Computed values

HSE06 gives a Si•(O₂Si) dangling bond near the Si(110)/SiO2 boundary (1.4 Å into the amorphous SiO2 from interface 1, total charge 0, reaction: Si-F + H2O → Si-OH + HF) (remark: one path at one site in one model; the products have a lower arrangement; not checked against measurements) an energy of the final state relative to the neutral passivated site alone and H2O in the gas of 0.87 eV.
r²SCAN+rVV10 gives the •As(Ga2As) dangling bond near the Al2O3/GaAs(001) interface with As termination (1.6 Å into the GaAs from interface 2, the lower As-terminated (001) face of GaAs against Al2O3, total charge 0, reaction: As-H + H2O → As-OH + H2) (remark: one path at one site in one model; an end point may not be fully relaxed; not checked against measurements) an energy of the final state relative to the neutral passivated site alone and H2O in the gas of -0.37 eV.